DFT results

## IGZO [R3m], neutral In antisite on the Zn site (In$_\text{Zn}$), 28-atom supercell, referenced to the pure elements
MACE-MPA-0 (machine-learned potential) results
E$_f$: 0.27 eV

## In$_4$TeSe$_2$S [R3m], neutral S vacancy (V$_\text{S}$), 32-atom supercell, referenced to the pure elements
PBE+D3 results
remark: doubtful: it includes the strain energy of another functional's geometry
E$_f$: 2.69 eV

## skutterudite LaOs$_4$As$_{12}$, neutral Os antisite on the As site (Os$_\text{As}$), 34-atom supercell, referenced to the pure elements
r2SCAN results
E$_f$: 2.51 eV

## Pb4SnS2Te3 [C2/m], neutral Sn-on-Te antisite (site 1 of 2), 30-atom cell, from the pure elements
SCAN results
remark: doubtful: it includes the strain energy of another functional's geometry
E$_f$: 1.93 eV

## PbSiGe$_2$ [R3m], neutral Pb antisite on the Si site (Pb$_\text{Si}$), 28-atom supercell, referenced to the pure elements
PBEsol results
E$_f$: 0.19 eV

## SnCSi$_6$ [P-42m], neutral C vacancy (V$_\text{C}$), 32-atom supercell, referenced to the pure elements
r2SCAN results
remark: doubtful: it includes the strain energy of another functional's geometry
E$_f$: 0.87 eV

## MgZnO$_2$ [R-3m], neutral Mg antisite on the Zn site (Mg$_\text{Zn}$), 52-atom supercell, referenced to the pure elements
PBEsol results
E$_f$: -2.84 eV

## Hg2Zn3S5 [Cm], neutral S vacancy (site 4 of 5), 30-atom cell, from the pure elements
PBEsol results
E$_f$: 2.23 eV

## hexagonal lanthanum(III) oxide, neutral O vacancy (V$_\text{O}$) (4-fold site), O-rich limit, 30-atom supercell
RPBE results
remark: doubtful: it includes the strain energy of another functional's geometry
E$_f$: 6.36 eV

## ditantalum nitride [P-31m], neutral N vacancy (V$_\text{N}$) (site 1 of 2), N-rich limit, 27-atom supercell
PET-MAD-S 1.6 (machine-learned potential) results
E$_f$: 3.23 eV

## TiNi2Al [Fm-3m], neutral Ni vacancy, 32-atom cell, from the pure elements
r2SCAN results
E$_f$: 1.30 eV

## ZnHgSTe [P3m1], neutral Te vacancy (V$_\text{Te}$), 36-atom supercell, referenced to the pure elements
r2SCAN+D3(BJ) results
remark: doubtful: it includes the strain energy of another functional's geometry
E$_f$: 2.03 eV

## Bi3Sb3Se4S2 [P3m1], neutral Se vacancy (site 1 of 4), 36-atom cell, from the pure elements
rev-vdW-DF2 results
E$_f$: 1.66 eV

## GaAlS$_3$ [R3c], neutral S antisite on the Al site (S$_\text{Al}$), 40-atom supercell, referenced to the pure elements
PBEsol results
E$_f$: 4.96 eV

## Mg3HgO4 [Cmmm], neutral Hg vacancy, 32-atom cell, from the pure elements
PBE results
remark: doubtful
E$_f$: 0.97 eV

## Cd3SSeTe [P3m1], neutral Te vacancy (site 2 of 2), 36-atom cell, from the pure elements
PBE results
E$_f$: 1.97 eV

## B3 beryllium selenide, neutral H interstitial (H$_\text{i}$), Be-rich limit, 54-atom supercell
LDA results
remark: doubtful: it includes the strain energy of another functional's geometry
E$_f$: 2.30 eV

## ZrNbN$_2$ [P-6m2], neutral N vacancy (V$_\text{N}$), 36-atom supercell, referenced to the pure elements
r2SCAN results
remark: doubtful: it includes the strain energy of another functional's geometry
E$_f$: 3.12 eV

## L11 NiCu [R-3m], neutral Cu vacancy, 32-atom cell, Cu-rich
PBEsol results
E$_f$: 1.51 eV

## thallous oxide, neutral Tl vacancy (V$_\text{Tl}$) in a sheet, O-rich limit, 36-atom supercell
r2SCAN results
E$_f$: 0.59 eV

## rocksalt yttrium monosulfide, neutral N interstitial (N$_\text{i}$), Y-rich limit, 32-atom supercell
SCAN results
remark: doubtful: it includes the strain energy of another functional's geometry
E$_f$: -1.13 eV

## Ti$_3$Ir$_3$GeSi$_2$ [P3], neutral Ir antisite on the Si site (Ir$_\text{Si}$) (next to 6 Ir and 3 Ti), 27-atom supercell, referenced to the pure elements
PET-OMat-S (machine-learned potential) results
E$_f$: 1.25 eV

## Si2CO6 [C2], neutral C vacancy, 36-atom cell, from the pure elements
PET-OMat-S (machine-learned potential) results
E$_f$: 9.58 eV

## MgZn$_3$O$_4$ [I-42m], neutral Mg antisite on the Zn site (Mg$_\text{Zn}$) (site 1 of 2), (001) biaxial strain ε = +2.4%, 32-atom cell, relative to the pure elements
PBEsol results
E$_f$: -2.43 eV

## Al3As2Sb [I-4m2], neutral As vacancy, 30-atom cell, from the pure elements
PET-OMat-S (machine-learned potential) results
E$_f$: 3.76 eV

## Li$_4$Mg$_2$PbSn [R-3m], neutral Li antisite on the Sn site (Li$_\text{Sn}$), 32-atom supercell, referenced to the pure elements
MS2 results
remark: doubtful: it includes the strain energy of another functional's geometry
E$_f$: 1.36 eV

## Al$_3$N$_2$P [P3m1], neutral N vacancy (V$_\text{N}$) (site 1 of 4), 36-atom supercell, referenced to the pure elements
LDA results
remark: doubtful: it includes the strain energy of another functional's geometry
E$_f$: 6.32 eV

## hieratite (potassium silicofluoride), neutral H interstitial (H$_\text{i}$), 36-atom supercell, referenced to the pure elements
PBEsol results
E$_f$: 2.52 eV

## RhCu$_5$Al$_6$ [Pmmm], neutral Rh antisite on the Cu site (Rh$_\text{Cu}$) (next to 8 Al and 6 Cu), 24-atom supercell, referenced to the pure elements
PET-MAD-S 1.6 (machine-learned potential) results
E$_f$: -2.21 eV

## GeSiO4 [P21/c], neutral Ge-on-Si antisite, 36-atom cell, from the pure elements
PET-OMat-S (machine-learned potential) results
E$_f$: 3.06 eV

## Ba$_2$LaTaO$_6$ [C2/m], neutral Ta interstitial (Ta$_\text{i}$), 30-atom supercell, referenced to the pure elements
PBE results
remark: doubtful: it includes the strain energy of another functional's geometry
E$_f$: 7.60 eV

## L12 TiPd$_3$, neutral O interstitial (O$_\text{i}$), Ti-rich limit, 32-atom supercell
PBEsol results
E$_f$: -0.66 eV